Simulation summary

According to r2SCAN+U, CoSnNb2O8 [C2/m] (remark: without LO-TO splitting) has a top zone-centre optical mode of 807 1/cm.

At the r2SCAN meta-GGA level, W₇N [I4/m] shows a D_calc of 18.12 g cm⁻³, an energy relative to competing phases of 204 meV per atom, an atomisation energy per atom of 7.49 eV per atom and a DOS(E_F) of 0.53 per eV per atom.

According to r2SCAN+rVV10, SnGeTeSe [P2₁/m] has an atomic volume of 27.5 A^3/atom.

At the r2SCAN meta-GGA level, Li₃Mg₂ZnAs₃ [Imm2] shows an enthalpy of formation of -0.80 eV per atom.

At the r2SCAN meta-GGA level, tetragonal Cr₅Si₃ shows a maximum on-site magnetic moment of 2.34 μ_B, a μ_0M_s of 0.00 T, an abs(P(E_F)) of 0.00 % and a magnetic energy difference ΔE = E_other − E_FM (lowest-energy other order) of -91 meV per magnetic atom.

According to r2SCAN meta-GGA, TmPdSn(210) [Pnma] has a specific surface energy of 1.20 J m-2.

According to r2SCAN meta-GGA, Sr₃Au₂Al₂O₅ [I2₁3] has an enthalpy of formation of -2.56 eV per atom.

At the r2SCAN meta-GGA level, La₂Dy₃Ge₄ [P2₁/c] shows a D_calc of 7.54 g cm⁻³, an energy relative to competing phases of -23 meV per atom and a DOS(E_F) of 0.49 per eV per atom.

At the r2SCAN meta-GGA level, W₈Mo₃Te₆S₁₆ [P321] shows a calculated Kane parameter E_p for the transition across the lowest direct bandgap of 0.00 eV.

According to Meep, on r2SCAN, Ca₆MgPd₂ [Immm] has a WGP extinction ratio at 193 nm of 3.3 dB and a 193 nm transmittance as a wire-grid polarizer of 16 %.

According to r2SCAN meta-GGA, the (103) surface of HgAl2SiSb4 [I-4] has a specific surface energy of 0.59 J m-2.

At the HSE06 hybrid DFT level, Al₂Ge₂S₇ [Pmn2₁] shows a calculated band-gap energy of 3.45 eV.

At the r2SCAN+U level, CsNi₂CoO₆(0001) [P3̄1m] (ISPIN = 1) shows a specific surface energy of 0.39 J m-2.

At the DD-RSH-CAM with spin-orbit coupling level, CuBe₂BS₄ [I4̄2m] shows a calculated band-gap energy of 3.92 eV.

According to r2SCAN meta-GGA, BaRe₂Si₂ [Fddd] has an atomic volume of 21.4 A^3/atom.

At the r2SCAN meta-GGA level, Ba₂Nb₅O₉ [P4/mmm] shows a D_calc of 6.86 g cm⁻³, an energy relative to competing phases of -11 meV per atom, an atomisation energy per atom of 6.68 eV per atom and a DOS(E_F) of 0.14 per eV per atom.

According to r2SCAN+rVV10, Li₂Cu₈B₁₉C₂₂N₁₉I₁₀ [P1] has an atomic volume of 14.0 A^3/atom.

According to r2SCAN meta-GGA, BaMg(TeO₃)₂ [R3̄] has a shear modulus μ of 24 GPa and an E of 63 GPa.

At the r2SCAN+rVV10 level, BaMgBi₂(118) [I4/mmm] shows a specific surface energy of 0.64 J m-2.

According to HSE06 hybrid DFT, Se₃S [P3₁21] has a calculated band-gap energy of 1.91 eV.

At the isotropic Eliashberg theory in r2SCAN level, V₃B₇ [P6/m] (spin-orbit: if heavy) shows an isotropic Eliashberg T_c of 0.0 K.

According to HSE06 hybrid DFT, PrBiHf₂O₇ [Ima2] (remark: 4f levels left out) has a calculated minimum vertical gap between the valence and conduction bands of 4.73 eV.

According to r2SCAN+rVV10, ZrNb₂WO₄(AsO₄)₄ [I4] has an enthalpy of formation of -2.14 eV per atom.

At the phonons at Γ and the response to a field (r2SCAN+rVV10) level, Cd2AuGaTe4 [I-4] (temperature: 600, bands: hse06, carriers: holes, doping: 19) shows a static relative permittivity supplied to AMSET of 14.4 and an effective polar optical phonon energy ħω_po of 14 meV.